DFT results

Task: estimate the HSE12 result for HgCd2Te3 [Imm2, No. 44].
Answer: calculated smallest direct gap 1.209 eV

Task: estimate the TM result for neutral V_W (site 2 of 3) in MoW5Ta2 [Pbam, No. 55] (relative to the pure elements, supercell of 32 atoms) (remark: doubtful: it includes the strain energy of another functional's geometry).
Answer: formation energy 5.2 eV

Q: What does PBEsol give for a Sn2CaTe3(10-10) slab [P-3m1, No. 164] (slab thickness = 11.6 Å)?
A: The surface energy is 0.5 J/m².

Task: estimate the HISS result for the (010) surface of Y6SbTe3S2 [C2/m] (12.3 Å film).
Answer: density of states within about 0.2 eV of the Fermi level 0.418 states/eV per atom

Q: What does HSE06 give for Ni2CaO5 [Pmmn, No. 59] (remark: doubtful)?
A: The calculated band gap is 1.3 eV.

Task: estimate the HSE06 result for Hg3Cd4Te7 [R3m, No. 160].
Answer: calculated widest gap near the Fermi level 0.597 eV and calculated gap between filled and empty levels 0.597 eV

Q: What does r2SCAN give for a neutral O vacancy (site 7 of 10) in TaNbV2O10 [P1] (28-atom cell)?
A: The net spin moment of the cell is 2 μB and the largest spin moment on one atom is 0.756 μB.

Q: What does r²SCAN+rVV10 give for Ta substituting for Co in Heusler TiCo2Al [Fm-3m] (1 in 16) (remark: doubtful)?
A: The density of states within about 0.4 eV of the Fermi level is 0.347 states/eV per atom, the spin polarisation near the Fermi level is 57.52 %, the net spin moment of the cell is 10 μB and the largest spin moment on one atom is 1.092 μB.

Task: estimate the HSE12s result for neutral Cu_Zr in CuMoTiZr [F-43m, No. 216] (supercell of 32 atoms).
Answer: density of states within about 0.4 eV of the Fermi level 0.581 states/eV per atom

Task: estimate the r²SCAN+rVV10 result for the (001) surface of NiAl12 [Im-3] (3.7 Å film).
Answer: surface energy 1.2 J/m²

Task: estimate the MS-B86bl result for Sn2VTaSe8 [P-1, No. 2] (remark: doubtful: it includes the strain energy of another functional's geometry).
Answer: formation energy -0.5 eV per atom

Task: estimate the HISS result for Y8As3PS3 [R-3m].
Answer: density of states within about 0.4 eV of the Fermi level 0.311 states/eV per atom

Task: estimate the AM05 result for VRu2Zn [Immm].
Answer: density of states within about 0.4 eV of the Fermi level 0.831 states/eV per atom

Q: What does HSE06 give for a neutral Ag vacancy in MgY2Ag [Fm-3m] (32-atom cell, from the pure elements) (remark: doubtful: it includes the strain energy of another functional's geometry)?
A: The formation energy is 2.0 eV.

Task: estimate the vdW-DF2 result for the (11-20) surface of MgCdZn2Te4 [P3m1] (4.4 Å film).
Answer: electron affinity 3.7 eV

Q: What does MS-B86bl give for the (100) surface of CdZnS2 [P-4m2] (17.7 Å film) (remark: doubtful: it includes the strain energy of another functional's geometry)?
A: The surface energy is 0.3 J/m².

Q: What does r2SCAN give for Zn_In in Al2In2Sc3N7 [R-3m, No. 166] (25% Zn-doped)?
A: The net spin moment of the cell is 0.992 μB and the largest spin moment on one atom is 0.350 μB.

Task: estimate the HSE06 result for the (11-20) surface plane of LiO (dilithium peroxide) [P-6m2, No. 187] (slab thickness = 9.3 Å).
Answer: mean distance to the nearest neighbour 1.712 Å, distance between the film's outermost nuclei 7.730 Å and shortest distance between two atoms 1.475 Å

Q: What does r2SCAN give for a Ti2HfN2(0 1 0) slab [Immm, No. 71] (slab thickness = 6.1 Å)?
A: The work function is 3.0 eV.

Task: estimate the r2SCAN result for the (10-10) surface of Fe2Si [P-62m] (11.1 Å film).
Answer: surface energy 2.3 J/m²

Q: What does PBEsol give for neutral Ni_Fe (next to 4 Fe, 4 Ni and 4 Pd) in Ni3PdPtFe3 [P4mm, No. 99] (relative to the pure elements, supercell of 32 atoms)?
A: The formation energy is 0.0 eV.

Q: What does rVV10 give for ZnNi2Y [Pmma, No. 51] (remark: doubtful: it includes the strain energy of another functional's geometry)?
A: The formation energy is -0.4 eV per atom.

Task: estimate the PBEsol result for Ag_Al (next to 10 Al and 2 Mo) in Al5Mo [C2/c, No. 15] (substitution level 1/30).
Answer: density of states within about 0.4 eV of the Fermi level 0.210 states/eV per atom

Task: estimate the r2SCAN result for a BiMnS2Br(1 0 0) slab [C2/m, No. 12] (slab thickness = 18.7 Å) (remark: not the ground state).
Answer: largest spin moment on one atom 4.553 μB